Relaxed structures from a DFT study of the reaction Ti(CH3)2Cp2* → Ti(CH3)2(Cp)* + (Cp)* on Si-terminated C54-TiSi2(111) precovered with 3.9 N(CH3)2 per nm²

They can include metastable forms and reference structures, such as a clean host or a free molecule. Learned potentials proposed many of the starting structures, and made any amorphous part.

A slab (C14H42N7Si64Ti32), relaxed in rev-vdW-DF2 with the first 40 atoms held:
159
Lattice="13.9682 0 0 -5.9337 13.0041 0 0 0 30" pbc="T T F"
Si 10.981 0.555 6
Si 1.509 2.181 6
Si 6.006 3.806 6
Si 10.502 5.432 6
Si 1.03 7.057 6
Si 5.526 8.683 6
Si -3.946 10.308 6
Si 0.551 11.934 6
Si 8.08 1.548 6.934
Si -1.392 3.174 6.934
Si 3.104 4.799 6.934
Si 7.601 6.425 6.934
Si -1.871 8.05 6.934
Si 2.625 9.676 6.934
Si 7.122 11.301 6.934
Si -2.35 12.927 6.934
Ti 13.449 0.798 7.256
Ti 3.977 2.423 7.256
Ti 8.473 4.049 7.256
Ti -0.999 5.674 7.256
Ti 3.498 7.3 7.256
Ti 7.994 8.925 7.256
Ti -1.478 10.551 7.256
Ti 3.019 12.176 7.256
Ti 6.051 0.165 8.19
Ti 10.548 1.791 8.19
Ti 1.076 3.416 8.19
Ti 5.572 5.042 8.19
Ti 10.068 6.667 8.19
Ti 0.597 8.293 8.19
Ti 5.093 9.918 8.19
Ti -4.379 11.544 8.19
Si 1.948 1.04 8.512
Si 6.445 2.666 8.512
Si 10.941 4.291 8.512
Si 1.469 5.917 8.512
Si 5.965 7.542 8.512
Si -3.506 9.168 8.512
Si 0.99 10.793 8.512
Si 5.486 12.419 8.512
Si 8.486 0.46 9.445
Si 12.988 2.072 9.448
Si 3.52 3.709 9.445
Si -1.435 6.943 9.438
Si 3.032 8.577 9.433
Si 7.507 10.207 9.426
Si -1.949 11.836 9.437
Si 8.026 5.327 9.452
Si 4.332 1.306 9.729
Si 8.838 2.925 9.731
Si -0.626 4.533 9.709
Si 3.863 6.179 9.72
Si 8.346 7.798 9.683
Si -1.125 9.423 9.736
Si 7.876 12.677 9.739
Si 3.383 11.049 9.755
Si 10.425 5.505 10.55
Si 10.946 0.671 10.575
Si 1.472 2.315 10.591
Si 5.961 3.943 10.582
Si 0.976 7.151 10.585
Si 5.415 8.767 10.603
Si -3.995 10.407 10.58
Si 0.53 12.054 10.57
Ti 6.808 1.547 11.137
Ti 11.314 3.152 11.119
Ti 1.86 4.795 11.122
Ti 6.346 6.423 11.102
Ti -3.127 7.995 11.073
Ti 1.35 9.637 11.097
Ti 5.842 11.258 11.127
Ti -3.629 12.902 11.111
Ti 7.818 8.972 11.835
Ti 8.416 4.151 11.949
Ti -1.037 5.729 11.864
Ti 3.368 7.357 11.905
Ti 13.386 0.834 12.025
Ti 3.93 2.498 12.003
Ti -1.62 10.539 12.027
Ti 2.908 12.216 12.027
Si 4.778 0.068 12.12
Si 8.341 11.44 12.145
Si 9.296 1.752 12.168
Si -0.147 3.381 12.206
Si 4.341 5.043 12.218
Si 8.76 6.674 12.169
Si -0.632 8.183 12.162
Si 3.817 9.821 12.208
Si 11.026 0.141 12.923
Si 1.624 1.735 12.942
Si 6.132 3.436 12.94
Si 10.659 5.346 12.918
Si -3.975 9.72 12.902
Si 0.554 11.433 12.905
Si 1.141 6.803 13.212
Si 5.699 8.698 13.261
N 12.306 0.644 14.111
N 2.895 2.408 14.078
N 7.365 4.171 14.074
H 6.359 6.049 14.103
N -2.722 10.155 14.136
N 1.79 11.92 14.128
H 1.921 4.297 14.176
H 7.025 0.896 14.321
H 11.684 2.672 14.253
H -2.188 8.113 14.387
H -3.444 12.117 14.403
H 3.984 0.643 14.532
H 2.309 9.888 14.454
H 6.863 11.612 14.493
H 8.495 2.447 14.577
C 2.533 3.637 14.801
C 6.978 5.419 14.753
H -1.117 6.079 14.835
C 7.442 0.098 14.947
C 12.097 1.879 14.889
N 0.935 6.535 14.941
H 7.952 8.783 14.911
C 3.607 1.54 15.03
C 8.11 3.355 15.047
H 7.886 5.983 15.028
N 5.851 8.731 15.017
C -2.218 9.044 14.966
C 2.271 10.838 15.005
C -3.002 11.308 14.997
C 6.843 12.579 15.015
H 3.452 4.177 15.089
H -0.906 2.228 15.296
H 2.985 6.716 15.329
H -1.195 9.271 15.316
H 8.375 0.451 15.418
H 4.475 2.094 15.43
H 8.975 3.94 15.407
H 3.807 8.664 15.45
H 3.284 11.079 15.366
H 7.865 12.812 15.365
H -2.066 11.662 15.461
C -0.303 6.13 15.574
H 11.404 1.694 15.732
H 1.965 3.389 15.719
H 6.406 5.194 15.676
C 7.148 8.821 15.662
H -2.873 8.893 15.846
H -3.708 11.033 15.806
H 0.784 12.861 15.751
H 2.955 1.251 15.878
H 7.479 3.089 15.919
C 2.034 6.644 15.876
H 1.599 10.715 15.877
H 6.176 12.494 15.896
H -0.206 5.125 16.035
C 4.768 8.696 15.973
H 7.25 9.768 16.232
H -0.599 6.836 16.378
H 7.297 7.988 16.378
H 2.083 5.758 16.539
H 1.936 7.534 16.532
H 4.836 7.806 16.632
H 4.783 9.59 16.63
